Ag3PdAuSn in P1 was studied in DFT-r2SCAN, where its density of electronic states g(E) within roughly 0.4 eV on either side of the Fermi level equals 0.295 states/eV per atom and its Γ-point frequency of the computational cell's topmost phonon branch equals 157.5 cm^-1.
Within vdW-DF-cx, 1T-NbTe2 is found to have a density of electronic states g(E) within roughly 0.4 eV on either side of the Fermi level of 0.620 states/eV per atom.
HfZn2Ga in F222 was studied in DFT-PBEsol, where its density of electronic states g(E) within roughly 0.4 eV on either side of the Fermi level equals 0.645 states/eV per atom and its Γ-point frequency of the computational cell's topmost phonon branch equals 197.1 cm^-1.
Within r2SCAN-L, PtGeSe2Te2 in P-1 is found to have a density of electronic states g(E) within roughly 0.4 eV on either side of the Fermi level of 0.396 states/eV per atom.